Calculated properties

We ran hybrid DFT (HSE06) on Cd substituting for Zn (next to 4 Te) in Zn3STe2 in C222 (1 in 12) and found that its calculated largest Eg near the Fermi energy is 1.012 eV and its calculated E_gap (HOMO-LUMO) is 1.012 eV.
When a ZrCrAlC(112̄0) slab in P6̄m2, hexagonal (4.6 Å thick layer) is calculated with DFT (PBEsol), the density of states within about 0.2 eV of the Fermi energy is 0.550 states/eV per atom and the maximum local spin moment is 0.000 μ_B.
We ran hybrid DFT (HSE06) on a scandium aluminate perovskite(100) slab in Pnma, orthorhombic (10.4 Å thick layer) and found that its mean nearest-neighbour (NN) spacing is 1.889 Å, its geometric slab thickness excluding atomic radii is 9.493 Å and its separation of the closest pair of atoms is 1.792 Å.
We ran HSE12 on a 2D form of Mg₂SeI₂ in R3̄m, rhombohedral (3 layers thick) and found that its calculated lowest direct band-gap energy E_dir is 4.237 eV.
When NbPtPd₄ in Cmmm, orthorhombic is calculated with DFT (PBEsol) (remark: without LO-TO splitting), the top zone-centre optical mode is 209 cm-1.
When the (100) surface of Pt2CuZn in I4/mmm (4.0 Å film) is calculated with r2SCAN+SOC (remark: doubtful: it includes the strain energy of another functional's geometry), the E_surf is 1.94 J m-2.
We ran hybrid DFT (HSE06) on a B2 VRu(110) slab (6.3 Å thick layer) and found that its density of states within about 0.2 eV of the Fermi energy is 0.450 states/eV per atom.
We ran DFT (PBEsol) on a neutral V_Ta center (site 1 of 2) in TaWMoP₃ in Pmm2, orthorhombic (pure-element reservoirs, 48-atom supercell) and found that its energy of formation is 3.10 eV.
When Hf₆CN in P3̄1c, trigonal is calculated with hybrid DFT (HSE06), the c33 is 301.0 GPa, the c44 is 85.86 GPa and the polycrystalline Poisson's ratio ν (Hill average) is 0.279.
When ZrSnSe₃Te in Cc, monoclinic is calculated with DFT (LDA), the calculated bandgap energy is 0.00 eV.
When NbWMo in C2/m, monoclinic is calculated with WC, the density of states within about 0.2 eV of the Fermi energy is 0.498 states/eV per atom.
We ran DFT (r2SCAN) on a 2D form of germanium phosphide in R3m, rhombohedral (3 layers thick) (remark: doubtful) and found that its ionization potential (IP) is 5.10 eV.